First-principles data

O3-NaScO2 (R-3m), temperature: 300, grain: 20, mass of: Na, mass: 6.9 / Boltzmann equation in r2SCAN, with Na's mass set to 6.9 / orientation-averaged phonon thermal conductivity at 300 K from the Boltzmann transport equation using r²SCAN and a modified mass for one element 17.97 W/mK / maximum directional κ$_{L}$ at 300 K from the r2SCAN phonon Boltzmann transport equation with one element's mass modified 23.04 W/mK / minimum over directions of the lattice thermal conductivity κ$_{l}$ at 300 K from r2SCAN Boltzmann transport with mass substitution on one element 7.83 W/mK / ratio of κ$_{ph}$ along the most conductive direction to that along the least conductive at 300 K with one element assigned a different mass (Boltzmann transport, r²SCAN meta-GGA) 2.94 / mean phonon thermal conductivity of the isotopically pure crystal at 300 K from the Boltzmann transport equation in r2SCAN, with the mass of one element altered 17.99 W/mK / average frequency-normalised phonon broadening at 300 K from Boltzmann transport in r2SCAN with a modified mass for one element 1.30 %
triclinic Mn$_{7}$(PO$_{4}$)$_{6}$ (P-1, #2) / DFT (r2SCAN) / magnetic moment per atom 0.00 μ_B/atom